With LDA, we obtain for bromine on the tellurium site (BrTe) (site 3 of 6) in Bi3SbTe6 (Cm) (1/18 substitution) (remark: doubtful: it includes the strain energy of another functional's geometry) a ΔE_sub of -0.63 eV.

Calculations on aluminum on the yttrium site (AlY) in Y2ScGaN4 (R-3m) (1/8 substitution) with LDA (remark: doubtful: it includes the strain energy of another functional's geometry) yield a ΔE_sub of 1.74 eV.

With PBEsol, we obtain for bismuth on the lead site (BiPb) (site 1 of 2) in Pb3CdSe4 (R-3m) (1/12 substitution) (remark: doubtful) a ΔE_sub of 0.71 eV.

Calculations on indium on the cadmium site (InCd) in PbCdTe2 (R3m) (1/7 substitution) with r2SCAN+D3(BJ) yield a ΔE_sub of 0.18 eV.

Calculations on I substituting for S in a sheet of HfS2 (1 in 24) with MACE-MPA-0 (machine-learned potential) yield a ΔE_sub of 0.40 eV.

With PET-MAD-S 1.6 (machine-learned potential), we obtain for calcium on the strontium site (CaSr) in alpha-ThSi2-type SrSi2 (1/10 substitution) a ΔE_sub of 0.12 eV.

With r2SCAN+rVV10, we obtain for As substituting for S in Hf2ZrS2Se4 (Cm) (1 in 6) a ΔE_sub of 2.71 eV.

Calculations on Mg substituting for Ag in delafossite AgInO2 (R-3m) (1 in 7) with PBE+D3(BJ) (remark: doubtful: it includes the strain energy of another functional's geometry) yield a ΔE_sub of -2.49 eV.

With PBE, we obtain for aluminum on the silicon site (AlSi) in ordered Ge1.5Si1.5N4 (R3) (1/6 substitution) a ΔE_sub of 0.68 eV.

With PBEsol, we obtain for sulfur on the nitrogen site (SN) in TiMoN (C2/c) (1/10 substitution) a ΔE_sub of 2.24 eV.

Calculations on vanadium on the silicon site (site 3 of 3) in Sn2Si3CGe4 (Imm2) (1/9 substitution) with PBE yield a ΔE_sub of 1.76 eV.

With PET-OMat-S (machine-learned potential), we obtain for magnesium on the silicon site (MgSi) (site 1 of 8) in Ge2Si4C (Cm) (1/16 substitution) a ΔE_sub of 1.62 eV.

With PET-MAD-S 1.6 (machine-learned potential), we obtain for Mg substituting for Sc in Sc2GaN3 (Cmc21) (1 in 12) a ΔE_sub of 2.74 eV.

Calculations on barium on the actinium site (BaAc) in Ac3In (P6_3/mmc) (1/18 substitution) with PET-OMat-S (machine-learned potential) yield a ΔE_sub of 0.19 eV.

With PBE, we obtain for gallium on the silicon site (GaSi) in Cu2HgSiSe4 (I-4) (1/4 substitution) a ΔE_sub of -0.45 eV.

With LDA, we obtain for phosphorus on the silicon site (PSi) (site 2 of 3) in ordered Sn0.3Ge0.4Si0.3 (Cm) (1/9 substitution) (remark: doubtful: it includes the strain energy of another functional's geometry) a ΔE_sub of -0.04 eV.

Calculations on sulfur on the arsenic site (SAs) (site 2 of 5) in In5GaPAs5 (P3m1) (1/15 substitution) with PBEsol yield a ΔE_sub of -0.33 eV.

Calculations on Sn substituting for Ge in B20 RhGe (P213) (1 in 16) with PBEsol yield a ΔE_sub of 0.32 eV.

With PBEsol, we obtain for silicon on the phosphorus site (SiP) (next to 3 Al and 1 Ga) in Ga2AlP3 (P6_3mc) (1/18 substitution) a ΔE_sub of 2.33 eV.

With PBEsol, we obtain for molybdenum on the titanium site (MoTi) (site 2 of 2) in ordered Zr0.2Ti0.8N (C2/m) (1/12 substitution) a ΔE_sub of 2.87 eV.

With r2SCAN, we obtain for phosphorus on the carbon site (PC) in TiTaC2 (R-3m) (1/14 substitution) a ΔE_sub of 1.64 eV.

With PBE, we obtain for strontium on the barium site (SrBa) in BaTaO3 (Pm-3m) (1/8 substitution) a ΔE_sub of -0.04 eV.

With LAK, we obtain for sulfur on the oxygen site (SO) (site 2 of 3) in β-Li3PO4 (1/16 substitution) (remark: doubtful: it includes the strain energy of another functional's geometry) a ΔE_sub of 4.01 eV.

Calculations on Fe substituting for Mo in 2H-MoS2 (P63/mmc) (under +0.75% of biaxial strain in the (0001) plane, 1 in 8) with r2SCAN+rVV10 yield a ΔE_sub of 3.25 eV.

Calculations on Zn substituting for Ga in GaAlN2 (P3m1) (1 in 9) with LDA yield a ΔE_sub of 2.64 eV.

Calculations on lead on the copper site (PbCu) in CuAl (P-6m2) (1/18 substitution) with AM05 (remark: doubtful: it includes the strain energy of another functional's geometry) yield a ΔE_sub of 3.02 eV.

With SevenNet-0 (machine-learned potential), we obtain for Al substituting for Cu in CuS (P42/mmc) (1 in 16) a ΔE_sub of -1.26 eV.

Calculations on silicon on the aluminum site (SiAl) (next to 8 Al and 4 Cu) in Cu2Al3 (I4/mmm) (1/15 substitution) with PET-MAD-S 1.6 (machine-learned potential) yield a ΔE_sub of 0.57 eV.

Calculations on Br substituting for Se in Mn2SSe (R-3m) (1 in 7) with PET-OMat-S (machine-learned potential) yield a ΔE_sub of 0.18 eV.

Calculations on silicon on the gallium site (SiGa) in In3GaSe3S (P3m1) (1/4 substitution) with r2SCAN+D3(BJ) yield a ΔE_sub of 1.93 eV.

With LDA, we obtain for nitrogen on the sulfur site (NS) in In4TeSe2S (P3m1) (1/4 substitution) (remark: doubtful: it includes the strain energy of another functional's geometry) a ΔE_sub of 2.40 eV.

With rVV10, we obtain for chlorine on the tellurium site (ClTe) (site 5 of 7) in WMo3SeTe7 (P3m1) (1/28 substitution) a ΔE_sub of -0.36 eV.